Calculated properties

When a Ga atom (bonded to 4 O; 3.57 Å from the defect) at an O vacancy holding one H (charge -1; as H on metal; the missing O was bonded to 2 In and 2 Zn; nearest metals Zn at 1.7 Å, Zn at 1.9 Å, In at 2.4 Å, Zn at 2.5 Å and Ga at 3.2 Å) in amorphous InGaZnO_x (In/Ga/Zn molar ratio 3/1/1) is calculated with HSE06 on r²SCAN geometries (remark: such values missed their lab check; a learned potential made the glass; it may ionize in a larger cell; metals trap two of the electrons, and in HSE06 such forms are almost never as stable as charge +1; includes a lasting rearrangement of the glass), the ⁷¹Ga quadrupole coupling C_Q (eQV_zz/h) is -12.1 MHz.
When S2 W1 (space group P6$_3$/mmc) (2H polytype, in tension along [0001], other stresses relaxed) is calculated with rev-vdW-DF2, the true stress σ at a tensile strain of 1% is 0.46 GPa, the true stress σ at a tensile strain of 2.5% is 0.96 GPa, the true stress σ at a tensile strain of 5% is 1.51 GPa, the true stress σ at a tensile strain of 7.5% is 1.74 GPa, the true stress σ at a tensile strain of 8.8% is 1.83 GPa and the true stress σ at a tensile strain of 9.4% is 1.84 GPa.
We ran DD-r²SCAN on a V$_\text{Cd}$ center in Cd1 Te1 (net spin 1 μB at charge -1 and 0 μB at charge -2) (remark: one charge is never the lowest (negative U); such values missed their lab check) and found that its classical (Franck-Condon) emission energy for radiative electron capture at charge -1 is 0.94 eV and its vertical photoionization energy for hole emission from charge state -1 is 0.86 eV.
We ran DFT-r2SCAN on the C-O pair (interstitial C and interstitial O) in Ru (space group P63/mmc) (96-site supercell, 2.19 Å apart, sharing 3 host neighbours, C beside 6 Ru, O beside 4 Ru) (remark: not checked against measurements; may not be converged with the cell's size) and found that its E$_{bind}$ (> 0 attractive, < 0 repulsive) is -1.503 eV.
We ran HSE06 band edges on the r²SCAN+rVV10 line-up on a short-circuited WN(0001)/ZnO(0001)/WN(0001) capacitor with a wurtzite film and N-terminated electrodes (8 cation planes thick, NiAs-type WN strained to fit the film, abrupt single-domain model) (remark: this method missed its lab check; an electrode reconstructed; a band edge is near the Fermi level in r2SCAN+rVV10, so carriers may spill into the film) and found that its conduction-band offset from the electrode Fermi level (P away from the interface) is 0.54 eV, its E$_C$ − E$_F$ at the interface that the polarisation points towards is 0.88 eV, its hole barrier Φ$_h$ at the interface with negative bound polarization charge is 2.01 eV and its p-type Schottky barrier with polarisation pointing towards the interface is 1.67 eV.
When substitutional Nb at the Ni site 0.2 Å below the Al/Ni-terminated NiAl(110) surface is calculated with rev-vdW-DF2, the signed vertical distance of Nb above the clean slab's top atoms is 0.23 Å, the displacement Δr of Nb from its nominal lattice site is 0.43 Å, the r(Nb–nearest Al) is 2.63 Å, the r(Nb–nearest Ni) is 2.90 Å, the QTAIM charge of Nb is -0.41 e and the Δr$_{max}$ (host atoms) is 0.16 Å.
We ran rev-vdW-DF2//r²SCAN+rVV10 on the reaction O-ZnEt* + H2O → O-Zn(OH)* + C2H6 (co-reactant's ligand exchange; following O-H* + ZnEt2 → O-ZnEt* + C2H6; the grafted Zn is bonded to one O and two OH of the surface) on (0001) surface of α-Al$_2$O$_3$, hydroxylated with 15.3 bridging OH per nm² (1.37 nm² cell) (remark: r2SCAN+rVV10 missed its lab check on barriers; the reference surface relaxed to a lower form) and found that its activation energy from the adsorbed state is 1.42 eV, its relative energy of the TS (separated reactants = 0) is 0.79 eV and its ΔE‡_rev (adsorbed products → TS) is 1.56 eV.
We ran DFT-HSE06 on a Be$_\text{Zr}$ center in zircon (ZrSiO$_4$) (with the pure elements as reservoirs) (remark: a hybrid suits this metal reservoir poorly; not checked against measurements) and found that its formation energy (E$_F$ = E$_g$/2) is 7.11 eV, its most stable charge state with the Fermi level at midgap is -2 e, its E$_f$(q = +3, E$_F$ = E$_{VBM}$) is 8.04 eV, its E$_f$(q = +2, E$_F$ = E$_{VBM}$) is 8.25 eV, its E$_f$(q = 0, E$_F$ = E$_{VBM}$) is 10.54 eV and its E$_f$(q = -2, E$_F$ = E$_{VBM}$) is 13.57 eV.
When Ir_2 cluster on the clean InP(110) surface (lowest form found, including any reaction with the surface) is calculated with r²SCAN+rVV10 (remark: this method missed its lab check; an atom lies within the surface; it reacts with the surface, and a lower structure may well be missing), the average adatom–adatom binding energy per atom of the cluster, isolated-adatom reference (positive = attractive) is 0.41 eV.
We ran RPBE ΔSCF on r²SCAN+rVV10 geometries on a surface Co atom (bonded to 9 Co, and to Cl and In of the adsorbate; 0.1 Å above the adsorbate-free surface's top heavy atom) beside reacted InCl3 (split into In (on Co) and 3 × Cl (on Co)) on clean Co(0001) (coverage 1.19 per nm²) (remark: its lab check passed, but had no case like this; its calibration, in a metal, may not carry over; other products may be lower; about the mean of a spin-split line) and found that its BE(Co 2p3/2) relative to the Fermi edge with single-line experimental calibration is 778.09 eV.
When the reaction of the MoO$_3$ model cluster MoO$_2$(OH)-OMoO$_2$OH with two molecules of HF in water that breaks the Mo–O bond (3 further explicit waters, etchant at 1 mol/L, its parts already together, a path on which the metal first binds the new group) is calculated with ωB97M-V/SMD//B3LYP-D4 (remark: this method missed its lab check; includes the metal's uptake of water; the metal may hold too few waters; forms with a further bridge, which can be much lower, were left out), the electronic energy of the post-reaction complex with respect to the separated reactants is -105.0 kJ mol⁻¹.
When MoCp2Cl2 adsorbed on Mo(110) precovered with 24.0 B per nm² (1.75 nm² cell) is calculated with RPBE//rev-vdW-DF2 (remark: the same calculation in rev-vdW-DF2 missed its lab check on clean surfaces; the search may have missed a lower arrangement of the layer), the adsorption energy (negative values indicate binding) is -0.65 eV.
We ran DFT-r2SCAN on GaP:Se (F-43m, N_Se = 3.9×10²⁰ cm⁻³, 1.56% of P sites) (periodic array of neutral dopants, at the undoped r2SCAN lattice, no spin-orbit coupling) (remark: not checked against measurements) and found that its undoped-host L-valley offset E$_L$ − E$_c$ is 0.184 eV, its doping shift ΔE$_L$ − ΔE$_c$ of the CB valley at L relative to the band edge is 0.014 eV, its E$_c$(Γ) − E$_{CBM}$ in the undoped host is 0.486 eV and its doping-induced shift of the Γ valley relative to the conduction band edge is -0.045 eV.
We ran ωB97M-V/SMD//B3LYP-D4 with no outer waters on [Zr(C$_4$H$_5$NO$_4$)(OH)$_2$(H$_2$O)$_2$] in water (distorted pentagonal bipyramidal, singlet, ligand bound by 1 amine N and 2 carboxyl O; ligand, in any protonation state: L-aspartate) and found that its IAO charge on Zr is 1.70 e, its intrinsic atomic orbital charge on the L-aspartate ligand is -1.14 e, its mean IAO charge of the hydroxo ligands is -0.47 e, its average intrinsic atomic orbital (IAO) charge per coordinated water molecule is 0.18 e and its intrinsic atomic orbital (IAO) charge of the most positive hydrogen is 0.438 e.
We ran r²SCAN+rVV10 on a free-standing (0001) film of hexagonal La$_2$O$_3$, space group P-3m1, 4 cation layers thick (indexed on a 3.9 × 3.9 × 6.1 Å cell, 2×2 cell, with 1 × (O replaced by 2 Cl) on each face per 53 Å² cell) (remark: not checked against measurements; the film left that phase as it relaxed, and what it became depends on the search) and found that its excess stress per surface in the direction of the 7.86 Å cell edge (positive values tensile) is -2.75 N/m, its excess stress per surface transverse to the 7.86 Å cell edge (positive values tensile) is -0.89 N/m and its abs. excess shear stress (per face, along the 7.86 Å cell axis) is 1.61 N/m.
We ran r²SCAN on HSE06 geometries on Fe$_\text{Ga}$–N$_\text{i}$ in Ga1 N1 (charge +1, spin 5/2, about C1 symmetry, nucleus: Fe with 5 N at 1.90 to 2.03 Å, part of the defect and with the most spin) (remark: a state with opposed spins is lower; not HSE06's ground state) and found that its spin density integrated over the atom's Voronoi cell is 3.493 electrons.
When the surface reaction CoH(PF$_3$)$_4$(a) → CoH(PF$_3$)$_3$(a) + PF$_3$(a) on Si-terminated CoSi$_2$(111) with I preadsorbed at 4.7 atoms nm⁻² (1.49 nm² cell) is calculated with harmonic transition-state theory on r²SCAN+rVV10//rev-vdW-DF2 (remark: the same calculation in rev-vdW-DF2 missed its lab check on clean surfaces' barriers; only an estimate, as no saddle converged; may be too fast, as any rise to the separated fragments isn't counted), the log₁₀ of the forward rate constant k$_f$ (s⁻¹) at 200 °C is -9.2, the log₁₀ of the forward rate constant k$_f$ (s⁻¹) at 300 °C is -5.1, the log₁₀ of the forward rate constant k$_f$ (s⁻¹) at 400 °C is -2.2 and the log10(reaction probability per collision from the gas) at 300 °C, site blocking by the layer ignored is -18.2.
We ran DFT-HSE06 on a Si dangling bond (backed by one Ge, one O and one Si) with As in place of the Si near the interface of HfO2/SiO2 on Si0.5Ge0.5(001) strained to Si (0.6 Å into the Si0.5Ge0.5 from interface 1, the upper (001) face of Si0.5Ge0.5 against SiO2) (remark: one site in one model; one charge is only metastable; this method missed its lab check) and found that its defect transition level (0/-1) above E$_V$ of Si$_{0.5}$Ge$_{0.5}$ is 1.01 eV and its defect transition level (0/-2) above E$_V$ of Si$_{0.5}$Ge$_{0.5}$ is 0.87 eV.
We ran r²SCAN+rVV10 on the band of the symmetric N-H stretch of NH2 bonded to Hf and Si (one mode per cell) at the reacting site after the step N-Hf(NH2)(NMe2)2* + NH3 → N-Hf(NH2)2(NMe2)* + HNMe2 (earlier: Hf(NMe2)4 binds at N-H and loses NMe2 as HNMe2, then NH3 replaces the grafted group's NMe2 with NH2, releasing HNMe2) on β-Si$_3$N$_4$(0001) with 6.0 NH$_2$/nm² and 6.0 NH/nm² (1.5 nm² cell) (remark: not checked against measurements; the product may have lower forms) and found that its infrared intensity I$_⊥$ (per cell, field perpendicular to the surface plane) is 0.0 km/mol.
We ran r²SCAN ΔSCF on r²SCAN+rVV10 geometries on a Cl atom (bonded to Hf of the surface; accepting an H bond from N) of reacted Cl2 (split into Cl (on Hf) and Cl (on N)) on monoclinic HfO$_2$(001) after amination, with bridge-bonded NH$_2$ at 3.8 nm⁻² and bridge-bonded OH at 3.8 nm⁻² (coverage 0.95 per nm²) (remark: not checked against measurements; the surface is metastable, as it has a lower form; other products may be lower) and found that its chemical shift ΔE$_b$ of the chlorine 2p3/2 binding energy relative to chlorine bonded to chlorine in Cl$_2$ vapour is -5.76 eV, its Cl 2p3/2 BE shift due to initial-state effects (reference: Cl attached to one Cl in an isolated Cl$_2$ molecule) is -3.80 eV and its final-state term of the Cl 2p3/2 CLS (ref. Cl bound to Cl in gas-phase Cl$_2$) is -1.96 eV.
When the gas-phase protolysis Pt(CH3)(NH2)(CO)2 + NH3 → Pt(NH2)2(CO)2 + CH4 is calculated with transition-state theory with Eckart tunneling on PW6B95-D3(BJ)//ωB97X-D3(BJ) (remark: the same calculation in ωB97M-V missed its lab check on rates), the log₁₀ of the rate coefficient in cm³ molecule⁻¹ s⁻¹ at 100 °C in the high-pressure limit is -42.5, the log₁₀ of the rate coefficient in cm³ molecule⁻¹ s⁻¹ at 200 °C in the high-pressure limit is -36.5, the log₁₀ of the rate coefficient in cm³ molecule⁻¹ s⁻¹ at 300 °C in the high-pressure limit is -32.5 and the log₁₀ of the rate coefficient in cm³ molecule⁻¹ s⁻¹ at 400 °C in the high-pressure limit is -29.6.
When the recoil ejection of Ge from the surface of Ge(100)-(2×1):H with one H per dimer Ge atom (kick along the outward normal to the Ge atom, which has 4 Ge-Ge bonds to the surface and lies 2.72 Å below the highest atom, 1.28 nm² cell at 0 K, one trajectory after a recoil of 10.96 eV) is calculated with r²SCAN molecular dynamics, the normal component of the Ge kinetic energy after 9.8 fs is 9.68 eV, the normal component of the Ge kinetic energy after 21.07 fs is 7.30 eV, the normal component of the Ge kinetic energy after 33.42 fs is 5.98 eV, the normal component of the Ge kinetic energy after 46.62 fs is 5.33 eV, the normal component of the Ge kinetic energy after 59.82 fs is 4.70 eV and the normal component of the Ge kinetic energy after 73.02 fs is 3.98 eV.
We ran LAK on r²SCAN geometries on an O atom (bonded to 3 Ga; 2.76 Å from the defect) at an O vacancy holding one H (charge -1; as H on metal; the missing O was bonded to 3 Ga; nearest metals Ga at 1.5 Å, Ga at 1.7 Å, Ga at 2.1 Å, Zn at 3.6 Å and Ga at 3.6 Å) in amorphous Ga-Zn oxide (Ga:Zn = 2:1) (remark: such values missed their lab check; a learned potential made the glass; metals trap two of the electrons) and found that its nuclear quadrupole coupling constant C_Q of ¹⁷O is 5.40 MHz.
When the reaction Si3H8* → SiH3SiH2* + SiH3* on Si-terminated NbSi2(10-12) precovered with 3.9 N(CH3)2 per nm² (1.53 nm² cell) is calculated with rev-vdW-DF2 (remark: this method missed its lab check on clean surfaces' barriers; the surface itself rearranges; the layer rearranges into a higher form than its reference, and a lower one may exist; an adsorbed state may be short-lived; only an estimate, as no saddle converged), the E$_a$ of the reverse step, with the products adsorbed apart as the reference is 1.63 eV.